Calculated properties

Q: What does r2SCAN+rVV10 give for a monoclinic Zr<sub>2</sub>HfCl<sub>6</sub>(001) slab (Cm)?
A: The surface energy σ is 0.1 J/m^2.

Q: What does r2SCAN+rVV10 give for a cubic Sn<sub>2</sub>Al<sub>3</sub>Ru<sub>8</sub>V<sub>3</sub>(110) slab (Pm-3m)?
A: The surface energy σ is 2.6 J/m^2.

Task: estimate the r2SCAN+rVV10 result for the (100) surface of Y5Ag2Sb2 (Cmce).
Answer: surface energy σ 0.9 J/m^2

Task: estimate the r2SCAN meta-GGA result for a monoclinic Hf<sub>7</sub>ScN<sub>10</sub>(103) slab (Pm).
Answer: surface energy σ 1.4 J/m^2

Q: What does r2SCAN meta-GGA give for the (-221) surface of Ca7Sc2O10 (P-1)?
A: The surface energy σ is 0.8 J/m^2.

Task: estimate the r2SCAN meta-GGA result for the (0001) surface of Cu2Se (P-3m1).
Answer: surface energy σ 0.1 J/m^2

Task: estimate the r2SCAN meta-GGA result for the (0001) surface of Ni5Pt3 (P3m1).
Answer: surface energy σ 1.3 J/m^2

Task: estimate the r2SCAN+U result for a cubic Ta<sub>2</sub>Sn<sub>2</sub>Cu<sub>3</sub>O<sub>12</sub>(111) slab (Pn-3) (remark: may be polar).
Answer: surface energy σ 1.7 J/m^2

Task: estimate the r2SCAN meta-GGA result for the (10-11) surface of Y4Cu33 (P-3m1).
Answer: surface energy σ 1.5 J/m^2

Task: estimate the r2SCAN meta-GGA result for an orthorhombic Ga<sub>16</sub>CdY<sub>7</sub>(100) slab (Amm2).
Answer: surface energy σ 1.3 J/m^2

Task: estimate the r2SCAN meta-GGA result for an orthorhombic AlCu<sub>3</sub>Lu<sub>3</sub>Si<sub>2</sub>(312) slab (Cmc2<sub>1</sub>).
Answer: surface energy σ 1.4 J/m^2

Q: What does r2SCAN meta-GGA give for the (100) surface of NiAl6TiO12 (P-1)?
A: The surface energy σ is 1.7 J/m^2.